W2CrTeO12 (#1) / r²SCAN / band-gap shift per unit pressure: 48.4 meV/GPa / calculated bandgap volume deformation potential α_V: -2.78 eV / bulk modulus B: 57.3 GPa